Within DFT (PBEsol), rhombohedral indium sesquioxide (+2% biaxial (11-20) strain at constant perpendicular cell length) is found to have a mean in-plane normal stress in the tension-positive convention of 6.532 GPa.

Within DFT (PBE), ordered GeS0.5Te0.5 (#6) ((100) biaxial strain, ε = +1.6%) is found to have a mean in-plane normal stress in the tension-positive convention of 0.728 GPa and an orientationally averaged effective hole mass (harmonic average) of 0.836 m0.

NaLiTa2O6 (#146) ((10-10) biaxial strain, ε = -3%) was studied in DFT (PBE), where its mean in-plane normal stress in the tension-positive convention equals -8.453 GPa.

KCu2TaSe4 (#40) ((010) biaxial strain, ε = -1%) was studied in DFT (PBEsol) (remark: doubtful), where its mean in-plane normal stress in the tension-positive convention equals -0.647 GPa.